First-principles data

DFT-PBEsol run on Ga₂AlNP₂ in Imm2, (100) face, 3.6 Å thick finished: conduction band minimum below the vacuum level = 4.15 eV
DFT-PBEsol run on c-boron nitride, (110) face, 6.4 Å thick finished: conduction band minimum below the vacuum level = 4.44 eV; vs lab value: BN (cubic, F-43m): electron affinity -0.3 eV
DFT-PBEsol run on Sc₂TaNbO₈ in Immm, (001) face, 10.3 Å thick finished: conduction band minimum below the vacuum level = 5.02 eV
PBE+D3(BJ) run on 4H-tin(IV) sulfide, isolated sheet, 2-layer-thick film finished: conduction band minimum below the vacuum level = 5.25 eV; vs lab value: SnS2 (P-3m1): electron affinity 4.24 eV
DFT-PBEsol run on titania-II in Pbcn, (010) face, 11.0 Å thick finished: conduction band minimum below the vacuum level = 4.52 eV; vs lab value: TiO2 (phase not stated): electron affinity 4.2 eV (approximate, solar cell photoanode)
AM05 run on Cd₃Zn₂S₃Se₂ in R3m, (112̄0) face, 6.1 Å thick finished: conduction band minimum below the vacuum level = 3.74 eV
PW91 run on rutile stannic oxide, (100) face, 4.8 Å thick finished: conduction band minimum below the vacuum level = 6.21 eV; vs lab value: SnO2 (P42/mnm): electron affinity 4.8 eV
PBE+D3(BJ) run on ordered W₀.₅Mo₀.₅Se₂ in C2/m, isolated sheet, 1 layer thick finished: conduction band minimum below the vacuum level = 3.67 eV
DFT-PBEsol run on gallium(II) telluride, isolated sheet finished: conduction band minimum below the vacuum level = 3.82 eV
PBE+D3(BJ) run on MgTe, (10-10) film, about 7 Å thick finished: conduction band minimum below the vacuum level = 4.28 eV
DFT-PBE run on corundum-type gallia, (0001) face, 9.1 Å thick finished: conduction band minimum below the vacuum level = 4.19 eV; vs lab value: Ga2O3 (β): electron affinity 4 eV (bulk)
WC run on ordered Sc₀.₅Al₀.₅N in P3m1, (112̄0) face, 5.0 Å thick finished: conduction band minimum below the vacuum level = 2.29 eV